Formula  Case  Functional  Remark  Result
NH2/H-terminated Si(100)-(2×1) (one of each per dimer, all NH2 on the same side of the dimer row)  band of the wag of NH2 bonded to Si (mixed with the Si-N stretch of NH2 bonded to Si; the lower in wavenumber of 2 such; one mode per cell) at the reacting site after the step N-H* + MoO2Cl2 → N-MoO2Cl* + HCl, 1.2 nm² cell  rev-vdW-DF2  the product may have lower forms  harmonic wavenumber 463 cm-1
dried amorphous SiO2, with strained, exposed Si and 1.4 free OH per nm²  band of the Si-O stretch of OH bonded to Si (mixed with the motion of the slab's own bonds; one mode per cell) at the reacting site before the step O-H* + HfCl4 → O-HfCl3* + HCl, 1.5 nm² cell  DFT-PBEsol  such values missed their lab check in r2SCAN+rVV10; one small patch, and a learned potential made the glass  harmonic wavenumber 937 cm-1
β-Si3N4(0001) (NH2: 6.0 nm⁻², NH: 6.0 nm⁻²)  band of the antisymmetric C-H stretch of CH3 bonded to N (the 3rd highest in wavenumber of 3 such; 4 modes per cell) at the reacting site after the step N-H* + HfCp(NMe2)3 → N-Hf(C5H5)(NMe2)2* + HNMe2, 1.5 nm² cell  DFT-PBEsol  such values missed their lab check in r2SCAN+rVV10; the product may have lower forms  harmonic wavenumber (intensity-weighted mean) 2889 cm-1
hydroxylated m-HfO2(-111) surface (OH coverage: 2.3 nm⁻² terminal, 2.3 nm⁻² bridging)  band of the bend of OH bonded to two Hf (the 3rd highest in wavenumber of 5 such; one mode per cell) at the reacting site after the step O-H* + HfCl4 → O-HfCl3* + HCl, 1.3 nm² cell  DFT-PBEsol  such values missed their lab check in r2SCAN+rVV10; the product may have lower forms  harmonic wavenumber 733 cm-1